Simulation summary

| Crystal | System | Theory | Remark | Largest change in Ru-C bond length on adsorption [Å] | Largest C-C bond length change upon adsorption [Å] | Largest change in C-H bond length on adsorption [Å] |
|---|---|---|---|---|---|---|
| RuCp2 adsorbed on bare Rh(111) | coverage 1.01 per nm², intact | r2SCAN+rVV10 | partly dissociated, with a bond stretched by over 18%; at best metastable, as a reacted form is lower in r2SCAN+rVV10 | 2.121 | 0.072 | 0.017 |